Simulation summary

[LAK on r2SCAN geometries] amorphous indium zinc oxide with an atomic In:Zn ratio of 1:5, Zn atom (bonded to 5 O; 2.33 Å from the defect) at interstitial H (charge +1; as a hydroxyl; nearest metals Zn at 2.2 Å, Zn at 2.3 Å, Zn at 2.5 Å, Zn at 2.8 Å and Zn at 2.9 Å) (remark: such values missed their lab check; a learned potential made the glass): ⁶⁷Zn quadrupolar coupling constant C_Q = 22.6 MHz
[r²SCAN] amorphous Ga-Zn oxide (Ga:Zn = 1:1), Zn atom (bonded to 6 O; 3.73 Å from the defect) at an O vacancy holding one H (charge -1; as H on metal; the missing O was bonded to 2 Ga and 2 Zn; nearest metals Ga at 1.1 Å, Ga at 1.7 Å, Zn at 2.3 Å, Zn at 2.4 Å and Zn at 3.5 Å) (remark: such values missed their lab check; a learned potential made the glass; metals trap two of the electrons): ⁶⁷Zn quadrupolar coupling constant C_Q = 18.5 MHz, quadrupolar asymmetry = 0.16
[r2SCAN with semicore states] amorphous indium zinc oxide with an atomic In:Zn ratio of 1:3, Zn atom (bonded to 4 O at 1.96 to 2.01 Å), sample 7, generated by quenching, no defect introduced (remark: such values missed their lab check; a learned potential made the glass; the sign means little, as η is near 1): ⁶⁷Zn quadrupolar coupling constant C_Q = -18.2 MHz
[HSE06 on r2SCAN geometries] amorphous indium zinc oxide with an atomic In:Zn ratio of 1:2, Zn atom (bonded to 3 O and 1 H; to 4 O without the defect; 1.82 Å from the defect) at an O vacancy holding one H (charge +1; as H on metal; the missing O was bonded to 4 Zn; nearest metals Zn at 1.8 Å, Zn at 1.8 Å, Zn at 2.0 Å, Zn at 2.4 Å and Zn at 3.1 Å) (remark: such values missed their lab check; a learned potential made the glass): ⁶⁷Zn quadrupolar coupling constant C_Q = 21.9 MHz
[HSE06 on r2SCAN geometries] amorphous Ga-Zn oxide (Ga:Zn = 1:2), Zn atom (bonded to 4 O; 2.49 Å from the defect) at interstitial H (charge +1; as a hydroxyl; nearest metals Zn at 2.4 Å, Ga at 2.4 Å, Zn at 2.5 Å, Zn at 2.7 Å and Ga at 2.9 Å) (remark: such values missed their lab check; a learned potential made the glass): ⁶⁷Zn quadrupolar coupling constant C_Q = -46.3 MHz
[LAK on r2SCAN geometries] amorphous 2:1:3 indium-gallium-zinc oxide, Zn atom (bonded to 5 O; to 4 O without the defect; 2.38 Å from the defect) at interstitial H (charge +1; as a hydroxyl; nearest metals Zn at 2.4 Å, Ga at 2.4 Å, In at 2.4 Å, Zn at 2.6 Å and In at 2.7 Å) (remark: such values missed their lab check; a learned potential made the glass; includes a lasting rearrangement of the glass): ⁶⁷Zn quadrupolar coupling constant C_Q = 25.9 MHz
[r²SCAN] amorphous gallium zinc oxide with an atomic Ga:Zn ratio of 1:5, Zn atom (bonded to 4 O; 3.15 Å from the defect) at an O vacancy (charge 0; the missing O was bonded to 1 Ga and 2 Zn; nearest metals Zn at 1.6 Å, Zn at 1.6 Å, Ga at 1.6 Å, Zn at 3.2 Å and Zn at 3.4 Å) (remark: such values missed their lab check; a learned potential made the glass; the sign means little, as η is near 1): ⁶⁷Zn quadrupolar coupling constant C_Q = -22.0 MHz, quadrupolar asymmetry = 0.91
[HSE06 on r2SCAN geometries] amorphous indium zinc oxide with an atomic In:Zn ratio of 2:1, Zn atom (bonded to 4 O; 2.59 Å from the defect) at interstitial H (charge -1; as a hydroxyl; nearest metals Zn at 2.5 Å, Zn at 2.6 Å, Zn at 2.6 Å, In at 2.7 Å and In at 2.8 Å) (remark: such values missed their lab check; a learned potential made the glass; it may ionize in a larger cell; metals trap two of the electrons, and in HSE06 such forms are almost never as stable as charge +1): ⁶⁷Zn quadrupolar coupling constant C_Q = 34.8 MHz